DFT results

- gas-phase dissociation SnCl3(SMe)⁺ → SnCl3 + SMe⁺: ωB97M-V//ωB97X-D3(BJ) (remark: not checked against measurements) dissociation energy D_0 2.57 eV
- RuH2F⁻ + F dissociation channel of isolated RuH2F2⁻: ωB97M-V//ωB97X-D3(BJ) (remark: not checked against measurements) dissociation energy D_0 4.74 eV
- gas-phase dissociation Al(NMe3)⁺ → Al⁺ + NMe3: ωB97M-V//ωB97X-D3(BJ) (remark: not checked against measurements; unsure, as CCSD(T) disagrees) dissociation energy D_0 1.83 eV
- InOCl⁺ → O⁺ + InCl in the gas phase: ωB97M-V//ωB97X-D3(BJ) (remark: not checked against measurements) dissociation energy D_0 6.55 eV
- gas-phase dissociation Ru(CO)(CNMe)⁻ → Ru(CNMe)⁻ + CO, CNMe: methyl isocyanide: ωB97M-V//ωB97X-D3(BJ) (remark: not checked against measurements) dissociation energy D_0 1.79 eV
- gas-phase unimolecular decomposition of the Se(OH)2 cation to the Se(OH) cation and neutral OH: ωB97M-V//ωB97X-D3(BJ) (remark: not checked against measurements) dissociation energy D_0 3.22 eV
- the gas-phase dissociation SeF3⁺ → SeF2 + F⁺: ωB97M-V//ωB97X-D3(BJ) (remark: not checked against measurements) dissociation energy D_0 11.31 eV
- Ir(CO)3⁺ → CO⁺ + Ir(CO)2 (gas phase): ωB97M-V//ωB97X-D3(BJ) (remark: not checked against measurements) dissociation energy D_0 7.88 eV
- gas-phase dissociation Mo(MeCp)(CO)2⁺ → Mo(MeCp)(CO)⁺ + CO: ωB97M-V//ωB97X-D3(BJ) (remark: not checked against measurements; a ground state's spin is unsure) dissociation energy D_0 1.49 eV
- unimolecular decomposition IrOI⁻ → O⁻ + IrI in vacuum: ωB97M-V//ωB97X-D3(BJ) (remark: not checked against measurements; unsure, as CCSD(T) disagrees; a ground state's spin is unsure) dissociation energy D_0 5.91 eV
- gas-phase dissociation SiF(OEt)⁻ → SiF + OEt⁻: ωB97M-V//ωB97X-D3(BJ) (remark: not checked against measurements; the ion is at best metastable) dissociation energy D_0 3.31 eV
- fragmentation of gaseous CuCl(C2H4)⁺ to Cu(C2H4)⁺ and a neutral Cl atom: ωB97M-V//ωB97X-D3(BJ) (remark: not checked against measurements; unsure, as CCSD(T) disagrees; the double hybrid and the other functionals disagree) dissociation energy D_0 1.51 eV
- fragmentation of gaseous TaCl3I⁺ to TaCl3⁺ and a neutral I atom: ωB97M-V//ωB97X-D3(BJ) (remark: not checked against measurements) dissociation energy D_0 3.28 eV
- dissociation of Rh(OAc)⁻ into Rh⁻ and OAc in the gas phase: ωB97M-V//ωB97X-D3(BJ) (remark: not checked against measurements; a ground state's spin is unsure; an atom's spin-orbit lowering may be too small) dissociation energy D_0 3.65 eV
- gas-phase dissociation MoCp2(NH2)2⁺ (rearranged) → MoCp(NH2)2 + Cp⁺: ωB97M-V//ωB97X-D3(BJ) (remark: not checked against measurements; a ground state's spin is unsure) dissociation energy D_0 4.70 eV
- gas-phase dissociation Hf(NMe2)2(OEt)⁻ → Hf(NMe2)2 + OEt⁻: ωB97M-V//ωB97X-D3(BJ) (remark: not checked against measurements) dissociation energy D_0 3.47 eV